[DFT-HSE06] hexagonal La2O3 in P-3m1, complex formed by Ge on the La site and an O interstitial, charge 0, spin 1/2, about C1 symmetry, nucleus: La with 7 O at 2.37 to 2.67 Å, 2.63 Å from the atom with the most spin (remark: this charge is never the stable one; the isotropic part lacks core polarization): ¹³⁹La A-tensor principal component (smallest in magnitude) = -8.32 MHz, ¹³⁹La A-tensor principal component (intermediate in magnitude) = -10.8 MHz, eigenvalue of the ¹³⁹La hyperfine interaction tensor with the largest absolute value = -12.5 MHz